First-principles data

We ran PBEsol, quasi-harmonic to first order on Hf3BN (R-3m) and found that its direction-averaged linear CTE at 300 K from PBEsol is 6.1 ppm/K, its mean linear CTE (300–1000 K, PBEsol) is 7.0 ppm/K and its mode-averaged Grüneisen parameter at 300 K calculated with the PBEsol functional is 1.35.

We ran r2SCAN meta-GGA on SrCuH (R-3m) and found that its theoretical density is 4.35 g/cm3, its cohesion energy is 2.93 eV per atom and its D(EF) is 0.339 per eV per atom.